Calculated properties

Formula; System; Functional; Remark; Segregation energy from a substitutional site in bulk Cu (negative if bound) [eV]
Ru at the Σ13 (431)[-111] symmetric tilt grain boundary in fcc Cu; substituting on the most open Cu site, one solute atom per 0.98 nm²; r²SCAN; this method missed its lab check; -0.12